First-principles data

According to DFT-LDA, wurtzite-structure ZnO with 25% of its cation sites occupied by Be (stress-free, one quasi-random Zn36Be12O48 cell) (remark: the same calculation in r2SCAN+rVV10 missed its lab check) has an optical permittivity perpendicular to c of 4.21 and an optical permittivity along c of 4.30.
At the r²SCAN level, tetragonal moly disilicide (MoSi$_2$) (I4/mmm) (C11b structure, in tension along [110], other stresses relaxed) (remark: not checked against measurements; approximate; only a few wavevectors were tested) shows a true stress at the first instability (by a soft phonon) of 32.1 GPa and an engineering tensile strain at the first instability of 10.8 %.
At the r2SCAN+rVV10 level, an isolated slab of 6 cation layers cleaved from bulk brookite TiO$_2$ parallel to (001) (indexed on a 9.2 × 5.4 × 5.1 Å cell, with 2 NH3 taken up on each face per 50 Å² cell) (remark: not checked against measurements) shows a mean bond length of O bound to 3 cations (at the surface) of 1.97 Å, a mean Bader charge of O bound to 3 cations (at the surface) of -1.18 e, a mean bond length of OH bound to 1 cation (at the surface) of 1.84 Å and a mean Bader charge of OH bound to 1 cation (at the surface) of -0.58 e.
According to r²SCAN, an O atom (bonded to 2 Ga and 1 Zn; 3.22 Å from the defect) at an O vacancy (charge 0; the missing O was bonded to 2 Ga and 2 Zn; nearest metals Ga at 1.5 Å, Ga at 1.7 Å, Zn at 2.5 Å, Zn at 2.6 Å and Ga at 3.3 Å) in amorphous GaZnO_x (Ga/Zn = 5/1) (remark: such values missed their lab check; a learned potential made the glass) has a quadrupole coupling C_Q of ¹⁷O of 5.25 MHz and a field-gradient asymmetry η of 0.15.
At the RPBE ΔSCF on r2SCAN+rVV10 geometries level, a C atom (bonded to 3 H and C) of intact adsorbed RuCpEt(CO)2 on Ru(0001)-p(2×2)-O (θ = 1/4, hcp sites) (coverage 0.99 per nm²) (remark: not checked against measurements; at best metastable, as a reacted form is lower; the hole is probably overscreened in this small cell) shows a core-level C 1s binding-energy shift (relative to C bonded to 3 H and C in gaseous RuCpEt(CO)2, after adding the adsorbate-free surface's work function) of -0.35 eV.
At the transition-state theory on optB88-vdW//r2SCAN+rVV10 level, the reaction MoCl5 → MoCl4* + Cl* at a full inhibitor layer of bis(dimethylamino)dimethylsilane (bound by SiMe2(NMe2)2 + H* → SiC4H12N* + C2H7N; 2.3 per nm²), less one molecule per cell, on hydroxylated monoclinic ZrO$_2$ ($\bar{1}$11) surface with a bridging OH density of 4.5 nm⁻² (1.33 nm² cell, gas at 10 Pa) (remark: not checked against measurements; from a constrained structure, not a true saddle; with estimated vibrations) shows a Arrhenius activation energy of the reaction from the adsorbed state (400 °C) of 0.82 eV, a log10 of the rate constant of the reaction from the adsorbed state in s⁻¹ (400 °C) of 7.5 and a log10 of the forward rate per site in s⁻¹, ignoring the reverse reaction (400 °C) of 4.1.
According to transition-state theory on rev-vdW-DF2//r2SCAN+rVV10, MoO2Cl2 adsorbed on a full inhibitor layer of methanethiol (bound by MeSH + OH* → CH3S* + H2O; 4.5 per nm²), less one molecule per cell, on amorphous Al$_2$O$_3$ surface with an OH density of 7.2 nm⁻² (1.11 nm² cell, gas at 10 Pa) (remark: not checked against measurements; one patch of a glass that a learned potential made; the slab has a lower form; with estimated vibrations) has a log10 of the equilibrium fractional coverage by the intact molecule, ignoring reactions (400 °C) of -5.9.
According to RPBE, the Σ53 (6-41)[11-2] symmetric tilt grain boundary in bcc Mo (remark: the same calculation in r2SCAN missed its lab check) has a grain boundary energy of 1.966 J/m².
According to transition-state theory on r2SCAN+rVV10, the reaction Si-O + H2O → Si-OH + H-O of one molecule with one Si-O bond in phosphosilicate glass (PSG) with P:Si = 1:8 (Si$_{32}$P$_4$O$_{74}$ model) (at one 1.62 Å bond picked for a low transition state, with the attacked Si bonded to 4 O, and the leaving O to 2 Si at an angle of 132° to the bond) (remark: not checked against measurements; the glass is a bond-switching model; may be several orders of magnitude too high; no tunnelling or back reaction) has a log10 of the rate constant in s⁻¹ (once the molecule is beside the bond, 25 °C) of 0.9 and a log10 of the rate per bond in s⁻¹ (in equilibrium with the gas at 1 bar, 25 °C) of 0.8.
At the r²SCAN level, Si on Co's site paired with interstitial Co in CoSi2 (Fm-3m) (lowest such form found) shows a relaxation volume (96-site supercell) of 12.2 Å³, a Bader charge of the antisite Si atom of -0.44 e and a Bader charge of the interstitial Co atom of -0.50 e.
At the r2SCAN+rVV10 level, ZrO$_2$:Ti (Pca2₁, Ti on 6.25% of cation sites) ((001) film at +1% biaxial strain, one quasi-random Zr30Ti2O64 cell, single domain, axis 1 the long one and 3 along the polarization as counted from fluorite) (remark: not checked against measurements) shows an elastic constant C44 of 80 GPa, an elastic constant C55 of 67 GPa and an elastic constant C66 of 106 GPa.
According to TASK on r2SCAN geometries, rhombohedral (R3m) InGaZnO$_4$ in which 6.25% of the Zn is replaced by Hf ([Hf] = 7.7×10²⁰ cm⁻³) (crystal with Ga and Zn in separate layers, periodic array of neutral dopants, at the undoped r2SCAN lattice, no spin-orbit coupling) (remark: not checked against measurements) has a number of free electrons per dopant of 2.